Computed values

RPBE//r2SCAN+rVV10 run on AlN(10-10) surface passivated with one fluorine atom on every top-layer aluminum and one hydrogen atom on every top-layer nitrogen, etch step *Al + *NH2 + HCl(g) → *Al-Cl + NH3(g) (HCl turning NH2 into NH3; once the site has reacted with 1 HCl), 0.93 nm² cell (remark: not checked against measurements; a higher saddle may lie on the way; includes the relief of any strain from the step before; the saddle covers only a later part of the step) finished: E(TS) − E(adsorbed reactants) = 2.59 eV, barrier height relative to the separated reactants = 2.66 eV
r2SCAN+rVV10//rev-vdW-DF2 run on SiF3N(CH3)2* → SiF2N(CH3)2* + F* on the Si/Ti-terminated C54-TiSi2(131) surface (lattice parameters a < b < c) (remark: not checked against measurements) finished: surface reaction energy ΔE, each adsorbate in its own cell = -1.50 eV